Relaxed structures from a DFT study of one Cl atom on free-standing graphene with a divacancy whose 4 rim atoms each carry one H

They can include metastable forms, forms that only their symmetry keeps from distorting, and reference structures, such as a clean host or a free molecule. Many lattices were held, and may come from another functional. Learned potentials proposed many of the starting structures, and made any amorphous part.

A sheet (70 C, 1 Cl and 4 H atoms, net moment 1 μB), relaxed in r2SCAN+rVV10:
75
Lattice="14.7365 0 0 -7.3683 12.7622 0 0 0 14" pbc="T T F"
H 13.714 0.144 5.418
H -6.733 11.949 5.414
C 6.75 10.243 5.692
C 7.979 10.903 5.676
C 5.495 10.967 5.693
C 5.453 12.362 5.679
C 6.746 8.842 5.896
C 4.283 10.263 5.896
C 11.672 0.337 6
C 5.518 8.138 5.987
C 7.979 8.143 6.009
C 4.288 8.848 5.987
C -5.546 10.278 5.998
C 3.062 10.982 6.009
C 6.756 6.02 6.137
C 5.524 6.728 6.107
C 7.983 6.727 6.106
C 3.064 8.149 6.107
C 1.834 8.861 6.137
C 9.202 8.855 6.066
C 1.833 10.278 6.105
C 3.066 12.398 6.066
C 9.213 0.346 6.171
C 9.223 1.764 6.199
C 11.693 1.756 6.245
C 7.994 2.475 6.228
C 10.463 2.466 6.236
C 7.991 3.894 6.221
C 6.761 4.604 6.213
C 9.22 4.601 6.222
C -3.071 6.028 6.25
C 4.297 6.025 6.2
C 9.212 6.02 6.179
C 3.068 6.735 6.2
C 10.436 6.734 6.199
C -4.307 8.152 6.171
C -1.855 8.161 6.227
C 0.605 8.158 6.212
C -3.085 8.869 6.198
C -0.625 8.868 6.221
C -3.097 10.295 6.235
C -0.627 10.286 6.222
C -4.326 11.005 6.244
C 0.606 10.989 6.179
C 0.613 12.405 6.2
C 6.755 0.355 6.25
C 6.761 1.772 6.265
C 5.535 2.484 6.325
C 5.532 3.899 6.281
C 10.45 3.893 6.263
C 4.302 4.611 6.297
C 11.672 4.61 6.284
C -0.618 6.036 6.324
C 1.841 6.032 6.297
C -1.847 6.742 6.264
C 0.609 6.741 6.28
C -1.855 10.997 6.263
C -1.845 12.414 6.284
C 4.302 0.363 6.389
C 4.306 1.779 6.424
C -1.837 3.908 6.388
C 3.078 3.911 6.415
C -0.613 4.619 6.423
C 1.847 4.622 6.415
C 3.082 2.496 6.518
C 12.912 2.486 6.485
C 0.619 3.918 6.518
C -4.304 12.426 6.485
C 1.872 1.79 6.747
C 0.613 2.517 6.746
C 1.913 0.396 6.82
C -0.615 1.856 6.82
H 14.098 0.83 7.175
H -6.332 12.624 7.174
Cl 6.736 11.693 8.586

A sheet (70 C, 1 Cl and 4 H atoms, net moment 1 μB), relaxed in r2SCAN+rVV10:
75
Lattice="14.7365 0 0 -7.3683 12.7622 0 0 0 14" pbc="T T F"
H -6.74 11.95 5.405
H 13.706 0.147 5.453
C 6.743 10.246 5.7
C 7.971 10.904 5.667
C 5.487 10.969 5.719
C 5.447 12.365 5.721
C 6.737 8.844 5.908
C 4.276 10.266 5.916
C 11.664 0.341 6.032
C 5.51 8.141 6.003
C 7.97 8.145 6.016
C 4.28 8.851 6.003
C -5.555 10.28 5.998
C 3.054 10.986 6.031
C 5.516 6.731 6.123
C 7.974 6.729 6.117
C 3.055 8.152 6.122
C 9.193 8.857 6.071
C 1.825 10.282 6.124
C 3.058 12.401 6.091
C 9.204 0.35 6.194
C 9.213 1.767 6.221
C 7.984 2.478 6.248
C 7.981 3.896 6.239
C 6.751 4.606 6.23
C 9.211 4.603 6.237
C 4.288 6.028 6.216
C 6.747 6.022 6.152
C 9.203 6.023 6.191
C 3.059 6.738 6.215
C 10.427 6.737 6.209
C -4.316 8.156 6.178
C -1.863 8.165 6.236
C 0.597 8.162 6.225
C -3.094 8.873 6.205
C -0.633 8.871 6.232
C 1.826 8.865 6.152
C -3.106 10.298 6.244
C -0.636 10.29 6.235
C 0.598 10.993 6.196
C 0.603 12.409 6.219
C 6.745 0.358 6.268
C 6.751 1.775 6.284
C 11.683 1.76 6.268
C 5.525 2.486 6.344
C 10.453 2.47 6.257
C 5.523 3.902 6.299
C 10.441 3.896 6.28
C 4.292 4.613 6.315
C 11.662 4.614 6.298
C -3.08 6.032 6.26
C -0.626 6.04 6.335
C 1.832 6.035 6.311
C -1.856 6.746 6.273
C 0.601 6.745 6.292
C -4.336 11.007 6.251
C -1.864 11 6.276
C -1.855 12.417 6.3
C 4.29 0.366 6.405
C 4.295 1.782 6.443
C -1.847 3.913 6.403
C 3.068 3.914 6.432
C -0.622 4.624 6.436
C 1.838 4.626 6.43
C 3.072 2.498 6.536
C 12.903 2.492 6.502
C 0.611 3.923 6.533
C -4.316 12.428 6.5
C 1.901 0.397 6.84
C 1.861 1.792 6.765
C -0.624 1.863 6.834
C 0.603 2.523 6.762
H 14.086 0.84 7.192
H -6.345 12.625 7.189
Cl 6.513 11.769 8.595

A sheet (70 C, 1 Cl and 4 H atoms, net moment 1 μB), relaxed in r2SCAN+rVV10:
75
Lattice="14.7365 0 0 -7.3683 12.7622 0 0 0 14" pbc="T T F"
H -6.71 11.972 5.399
H 13.745 0.173 5.513
C 6.774 10.271 5.712
C 8.002 10.928 5.669
C 5.519 10.994 5.739
C 5.481 12.391 5.762
C 6.768 8.869 5.919
C 4.306 10.291 5.925
C 5.54 8.166 6.012
C 8 8.17 6.026
C 4.31 8.876 6.008
C -5.524 10.305 6.001
C 3.085 11.012 6.041
C 11.695 0.367 6.063
C 5.546 6.756 6.131
C 8.005 6.754 6.128
C 3.086 8.178 6.124
C 9.224 8.882 6.078
C 1.856 10.308 6.128
C 3.088 12.428 6.107
C 9.235 0.376 6.207
C 9.244 1.792 6.239
C 6.782 4.632 6.241
C 6.777 6.048 6.163
C 9.234 6.048 6.204
C 4.319 6.053 6.222
C 3.09 6.763 6.218
C 10.457 6.763 6.22
C -4.286 8.181 6.186
C -1.832 8.191 6.24
C 0.628 8.187 6.227
C -3.063 8.898 6.209
C -0.603 8.897 6.234
C 1.857 8.891 6.154
C -3.075 10.324 6.247
C -0.605 10.316 6.238
C 0.628 11.018 6.201
C 0.634 12.434 6.226
C 6.775 0.383 6.275
C 6.782 1.801 6.293
C 11.714 1.786 6.299
C 8.015 2.504 6.262
C 10.484 2.496 6.281
C 5.553 3.927 6.307
C 8.012 3.922 6.254
C 10.471 3.922 6.299
C 4.323 4.639 6.321
C 9.242 4.629 6.253
C 11.693 4.64 6.315
C -3.05 6.057 6.272
C -0.596 6.066 6.342
C 1.863 6.061 6.314
C -1.825 6.772 6.281
C 0.631 6.771 6.296
C -4.305 11.033 6.253
C -1.834 11.026 6.279
C -1.825 12.442 6.304
C 4.321 0.391 6.409
C 4.325 1.807 6.448
C 5.555 2.512 6.351
C -1.816 3.939 6.421
C 3.098 3.939 6.438
C -0.591 4.65 6.448
C 1.869 4.652 6.435
C 3.102 2.523 6.543
C 12.934 2.519 6.53
C 0.641 3.95 6.543
C -4.286 12.453 6.502
C 1.931 0.422 6.843
C 1.891 1.817 6.773
C 0.635 2.551 6.779
C -0.592 1.894 6.864
H 14.12 0.877 7.237
H -6.316 12.648 7.185
Cl 6.448 11.824 8.601

A sheet (70 C, 1 Cl and 4 H atoms, net moment 1 μB), relaxed in r2SCAN+rVV10:
75
Lattice="14.7365 0 0 -7.3683 12.7622 0 0 0 14" pbc="T T F"
H 14.093 0.823 5.152
H -6.351 12.603 5.223
C -0.619 1.863 5.431
C 1.91 0.39 5.487
C 1.867 1.784 5.512
C 0.61 2.514 5.495
C 3.079 2.494 5.716
C 0.619 3.919 5.697
C 4.3 1.779 5.821
C 12.906 2.489 5.756
C -1.838 3.91 5.837
C 3.077 3.912 5.796
C -0.613 4.619 5.787
C 1.848 4.623 5.786
C -4.31 12.425 5.808
C 4.296 0.362 5.872
C 5.533 2.486 5.91
C 5.532 3.902 5.947
C 4.301 4.613 5.913
C 11.67 4.613 5.948
C -0.616 6.037 5.87
C 1.843 6.033 5.882
C -1.844 6.742 5.941
C 0.611 6.743 5.895
C -1.857 10.993 5.942
C -1.847 12.412 5.945
C 9.213 0.349 6.035
C 6.751 0.354 5.97
C 6.757 1.774 5.97
C 9.22 1.767 6.033
C 11.687 1.762 5.997
C 7.99 2.479 6.012
C 10.459 2.47 6.003
C 7.988 3.897 6.029
C 10.448 3.897 5.98
C 6.76 4.609 6.03
C 9.22 4.606 6.034
C -3.07 6.029 5.978
C 4.298 6.029 5.994
C 3.07 6.737 5.973
C -1.848 8.159 5.969
C 0.608 8.158 5.951
C 3.064 8.152 6.05
C -3.08 8.868 6.021
C -0.622 8.866 5.955
C 1.837 8.863 6.017
C -3.095 10.285 5.979
C -0.628 10.286 5.961
C -4.337 10.991 6.035
C 0.606 10.99 5.999
C 0.612 12.406 5.999
C 6.756 6.025 6.112
C 9.216 6.023 6.091
C 5.526 6.733 6.106
C 10.439 6.734 6.053
C -4.301 8.153 6.088
C 1.835 10.278 6.055
C 3.066 12.4 6.128
C 11.673 0.341 6.232
C 7.985 6.737 6.18
C 5.519 8.144 6.217
C 4.291 8.854 6.177
C 3.065 10.982 6.156
C 7.985 8.142 6.317
C 9.219 8.859 6.262
C -5.512 10.269 6.345
C 4.286 10.264 6.26
C 6.742 8.851 6.381
C 5.505 10.968 6.511
C 6.726 10.237 6.602
C 5.446 12.369 6.59
H 13.685 0.147 6.927
H -6.743 11.951 6.925
C 8.011 10.875 6.964
Cl 8.217 10.643 8.848

A sheet (70 C, 1 Cl and 4 H atoms, net moment 1 μB), relaxed in r2SCAN+rVV10:
75
Lattice="14.7365 0 0 -7.3683 12.7622 0 0 0 14" pbc="T T F"
H -6.736 11.912 5.462
C 6.757 10.227 5.849
C 7.984 10.874 5.752
H 13.761 0.16 5.852
C 5.508 10.963 5.903
C 6.748 8.817 6.02
C -5.537 10.244 6.048
C 5.477 12.358 5.975
C 5.52 8.113 6.098
C 7.981 8.115 6.089
C 4.291 8.824 6.106
C 9.207 8.824 6.13
C 4.291 10.246 6.055
C 6.756 5.991 6.194
C 9.211 5.992 6.237
C 5.523 6.701 6.183
C 7.983 6.697 6.167
C -4.301 8.121 6.233
C 3.066 8.12 6.21
C 1.836 8.832 6.245
C 1.836 10.249 6.222
C 3.069 10.958 6.162
C 3.074 12.373 6.241
C 6.757 0.328 6.303
C 9.215 0.322 6.29
C 11.682 0.309 6.252
C 6.76 1.744 6.305
C 9.227 1.741 6.291
C 7.995 2.449 6.28
C 5.529 3.871 6.318
C 7.988 3.868 6.265
C 6.759 4.576 6.252
C 9.214 4.575 6.281
C 4.296 5.995 6.27
C 3.067 6.703 6.29
C 10.438 6.704 6.269
C -1.85 8.127 6.323
C 0.608 8.124 6.325
C -3.078 8.836 6.261
C -0.619 8.836 6.321
C -3.089 10.263 6.279
C -0.622 10.254 6.302
C -4.316 10.972 6.272
C -1.85 10.966 6.317
C 0.611 10.96 6.275
C -1.843 12.385 6.327
C 0.617 12.38 6.285
C 4.303 0.333 6.421
C 5.53 2.455 6.356
C 10.463 2.45 6.356
C 10.445 3.866 6.358
C 4.302 4.58 6.352
C 11.666 4.582 6.42
C -3.071 6 6.357
C 1.84 5.997 6.41
C -1.847 6.709 6.398
C 0.611 6.707 6.42
C 11.704 1.74 6.491
C 4.299 1.752 6.46
C 3.077 3.877 6.495
C 1.847 4.585 6.539
C -0.617 5.996 6.511
C -4.302 12.393 6.512
C 3.078 2.468 6.588
C -1.862 3.88 6.654
C -0.618 4.593 6.7
C 12.854 2.474 6.839
C 0.631 3.881 6.765
C 1.926 0.354 6.892
C 1.862 1.76 6.878
C 0.658 2.498 7.059
H -6.313 12.571 7.205
C -0.666 2.063 7.669
Cl 13.969 0.503 8.538
H -0.758 2.739 8.532
